Calculated properties

We ran PBEsol on the band of the antisymmetric C-H stretch of CH3 bonded to N (the lower in wavenumber of 2 such; 7 modes per cell) at the reacting site after the step O-H* + Mo(NMe2)4 → O-Mo(NMe2)3* + HNMe2 on (101) surface of α-cristobalite SiO<sub>2</sub> with 4.9 Q³ silanols/nm² (A<sub>cell</sub> = 1.6 nm²) (remark: such values missed their lab check in r2SCAN+rVV10; the product may have lower forms) and found that its harmonic wavenumber (intensity-weighted mean) is 2951 cm-1.